DFT results

crystal  space group  functional  result
TiScCaBaO6  F-43m  DFT (r2SCAN)  volumetric mass density 4.672 g cm⁻³; average nearest-neighbor distance ⟨dNN⟩ 2.140 Å; lattice parameter a 8.045 Å; average distance from the Ca site to its 12 nearest neighbors 2.845 Å
Ni5CoSi3  Amm2  DFT (r2SCAN)  volumetric mass density 7.585 g cm⁻³; average nearest-neighbor distance ⟨dNN⟩ 2.320 Å; lattice parameter a 2.685 Å; lattice constant b 11.10 Å; unit-cell parameter c 6.414 Å; average distance from the Co site to its 4 nearest neighbors 2.269 Å
Sc6NiZn5  Immm  DFT (r2SCAN)  volumetric mass density 5.038 g cm⁻³; average nearest-neighbor distance ⟨dNN⟩ 2.817 Å; lattice parameter a 4.670 Å; lattice constant b 6.616 Å; unit-cell parameter c 13.98 Å; average distance from the Ni site to its 8 nearest neighbors 2.799 Å
V2CuScO7  C2  hybrid DFT (HSE06)  volumetric mass density 3.730 g cm⁻³; average nearest-neighbor distance ⟨dNN⟩ 1.763 Å; lattice parameter a 7.068 Å; lattice constant b 8.414 Å; unit-cell parameter c 5.013 Å; lattice parameter β (conventional cell) 105.7 deg
SnCa2S2Se2  I4/mmm  DFT (r2SCAN)  volumetric mass density 3.828 g cm⁻³; average nearest-neighbor distance ⟨dNN⟩ 2.628 Å; lattice parameter a 4.942 Å; unit-cell parameter c 14.95 Å; average distance from the Sn site to its 6 nearest neighbors 2.520 Å
MoPbF6  R-3m  DFT (r2SCAN)  volumetric mass density 6.260 g cm⁻³; average nearest-neighbor distance ⟨dNN⟩ 2.049 Å; lattice parameter a 7.276 Å; unit-cell parameter c 7.239 Å; average distance from the Pb site to its 12 nearest neighbors 2.756 Å
Ca2MgPt4Al3  P-4m2  DFT (r2SCAN)  volumetric mass density 8.484 g cm⁻³; average nearest-neighbor distance ⟨dNN⟩ 2.650 Å
Nb5Pb  Cmmm  DFT (r2SCAN)  volumetric mass density 9.870 g cm⁻³; average nearest-neighbor distance ⟨dNN⟩ 2.842 Å; lattice parameter a 4.677 Å; lattice constant b 13.82 Å; unit-cell parameter c 3.497 Å; average distance from the Pb site to its 14 nearest neighbors 3.120 Å
Ag3Sn2Sb  P4/mmm  DFT (r2SCAN)  volumetric mass density 8.580 g cm⁻³; average nearest-neighbor distance ⟨dNN⟩ 3.117 Å; lattice parameter a 3.188 Å; unit-cell parameter c 13.00 Å; average distance from the Ag site to its 12 nearest neighbors 3.147 Å
Hg5BeTe6  P3m1  DFT (r2SCAN)  volumetric mass density 7.353 g cm⁻³; average nearest-neighbor distance ⟨dNN⟩ 2.747 Å; lattice parameter a 4.531 Å; unit-cell parameter c 22.58 Å; average distance from the Hg site to its 4 nearest neighbors 2.825 Å
Cu3K2RbP2  R-3m  hybrid DFT (HSE06)  volumetric mass density 3.534 g cm⁻³; average nearest-neighbor distance ⟨dNN⟩ 2.704 Å; lattice parameter a 5.801 Å; unit-cell parameter c 20.13 Å; average distance from the P site to its 3 nearest neighbors 2.253 Å
CdTiGa2  P4/mmm  DFT (r2SCAN)  volumetric mass density 7.455 g cm⁻³; average nearest-neighbor distance ⟨dNN⟩ 2.850 Å; lattice parameter a 4.115 Å; unit-cell parameter c 3.943 Å; average distance from the Cd site to its 12 nearest neighbors 2.870 Å